At the r²SCAN level, the (101) surface of BeP2 (I41/amd) shows a WF of 5.18 eV.